Calculated properties

* CsYbAlTe3 (Cmcm): r²SCAN+rVV10 unscreened Drude plasma frequency ħω_p 0.75 eV, minimum Drude plasma frequency over polarization directions 0.12 eV, lowest plasmon energy 10.62 eV, solar absorptivity of the opaque material 80 %, daylight transmittance of a 10 nm film 82 %, spectral width of the hyperbolic regime 0.00 eV
* triclinic AgGaCr2O8·2H2O (P-1): DFT-HSE06 theoretical lowest direct bandgap 2.72 eV, theoretical E_g^SOC 2.66 eV